DFT results

formula & case & functional & remark & H(film)–Al(electrode) contacts per unit interface area [per nm²] & length of the shortest contact between hydrogen in the film and aluminum in the electrode [Å] & average H–Al contact length (H in the film, Al in the electrode) [Å] & Sc(film)–Al(electrode) contacts per unit interface area [per nm²] & length of the shortest contact between scandium in the film and aluminum in the electrode [Å] & average Sc–Al contact length (Sc in the film, Al in the electrode) [Å] \\
\hline
a shorted capacitor of wurtzite Al0.67Sc0.33N (0001) between Al(111) electrodes & 8 cation planes thick, ordered alloy with zigzag chains of the rarer cation, fcc Al strained to fit the film, abrupt single-domain model, with 1/3 H added for each outermost cation at its top interface, polarized toward the top interface, at the interface that the polarization points toward & r2SCAN+rVV10 & not checked against measurements; an electrode reconstructed & 3.6 & 1.62 & 1.62 & 10.9 & 3.16 & 3.19 \\